Calculated properties

At the r2SCAN level, BiGa2Sc8 (C2/m, monoclinic) shows a theoretical E_gap with SO coupling of 0.00 eV.
According to r2SCAN, Bi3LaPd12 (P4/mmm, tetragonal) has a theoretical E_gap with SO coupling of 0.00 eV.
At the r2SCAN level, Ac3CmZr4O14 (R-3m, rhombohedral) shows a theoretical E_gap with SO coupling of 3.41 eV.
At the r2SCAN level, AuCa2Pt3Zn4 (P-4m2, tetragonal) shows a theoretical E_gap with SO coupling of 0.00 eV.
According to r2SCAN, Al4Au3Ca2Ge (P-4m2, tetragonal) has a theoretical E_gap with SO coupling of 0.00 eV.
According to HSE06, AsBi2P (R3m, rhombohedral) has a theoretical E_gap with SO coupling of 0.00 eV.
At the r2SCAN+U level, BiO12Pu3Rb4 (P-1, triclinic) shows a theoretical E_gap with SO coupling of 0.97 eV.
According to r2SCAN, GeIrSc (P-62m, hexagonal) has a theoretical E_gap with SO coupling of 0.00 eV.
At the r2SCAN level, Sr3Pt3Ga8 (Immm) shows a theoretical E_gap with SO coupling of 0.00 eV.
At the r2SCAN level, Hf2Fe5GaB2 (Pbam) shows a theoretical E_gap with SO coupling of 0.00 eV.
At the r2SCAN level, BiNbSe (C2/m, monoclinic) shows a theoretical E_gap with SO coupling of 0.00 eV.
According to r2SCAN, Nb3TaZn8 (P3m1, trigonal) has a theoretical E_gap with SO coupling of 0.00 eV.
At the r2SCAN+rVV10 level, SbSe4Sr6 (Cmcm, orthorhombic) shows a theoretical E_gap with SO coupling of 0.00 eV.
According to r2SCAN, GdAuIn (P-62m) has a theoretical E_gap with SO coupling of 0.00 eV.
According to HSE06, AlC4LiN8Sr2 (C2/c, monoclinic) has a theoretical E_gap with SO coupling of 4.84 eV.
According to r2SCAN+rVV10, BiCaPd (F-43m, cubic) has a theoretical E_gap with SO coupling of 0.00 eV.
According to r2SCAN+rVV10, Cs4Pu3S8Sc (R-3m, rhombohedral) has a theoretical E_gap with SO coupling of 0.47 eV.
At the r2SCAN level, Sb3Ti4 (I-43d, cubic) shows a theoretical E_gap with SO coupling of 0.00 eV.
At the HSE06 level, S8SnZr4 (R-3m, rhombohedral) shows a theoretical E_gap with SO coupling of 0.00 eV.
According to r2SCAN, Au5Ca2Ga4 (Fmmm, orthorhombic) has a theoretical E_gap with SO coupling of 0.00 eV.
At the r2SCAN level, CaPt10Sr (Pmmm, orthorhombic) shows a theoretical E_gap with SO coupling of 0.00 eV.
At the r2SCAN+rVV10 level, Ce2USe4 (I-42d) shows a theoretical E_gap with SO coupling of 0.00 eV.
At the r2SCAN level, Al2Pd8Ta (C2/m, monoclinic) shows a theoretical E_gap with SO coupling of 0.00 eV.
According to r2SCAN, HfSi4TiZr4 (P4/m, tetragonal) has a theoretical E_gap with SO coupling of 0.00 eV.